DFT results

| Crystal | Space group | Case | Functional | Computed band gap [eV] |
|---|---|---|---|---|
| trigonal CsScCdBr$_6$ | P312 | - | HSE06 hybrid DFT | 4.2 |
| monoclinic BaNbSbO$_6$ | Cm | - | HISS | 5.6 |
| monoclinic ordered Hf$_{0.75}$Ti$_{0.25}$O$_2$ | C2/m | -1.6% isotropic strain within the (001) plane | HSE06 hybrid DFT | 4.3 |
| tetragonal VPdNi$_2$Ge$_2$ | P4mm | at 15 GPa | HSE06 hybrid DFT | 0.0 |